- IrAl (space group Pm-3m), Ag at the Ir position: r2SCAN meta-GGA (remark: not checked against measurements; the ideal crystal is unstable in this method) defect formation energy of dissolved Ag, chemical potentials fixed by bulk Ag and bulk Ir 2.42 eV
- hydroxylated anatase TiO2(001) surface with a terminal OH density of 4.7 nm⁻², reaction O-H* + O-Ti(NEtMe)3* → (O)2Ti(NEtMe)2* + HNEtMe (later ligand exchange; following O-H* + Ti(NEtMe)4 → O-Ti(NEtMe)3* + HNEtMe; the grafted Ti is bonded to one O of the surface), 1.28 nm² cell: r2SCAN+rVV10 (remark: may be largely strain; the starting surface has a lower form) ΔE_ZPE of the reaction, with the products at infinite separation 0.00 eV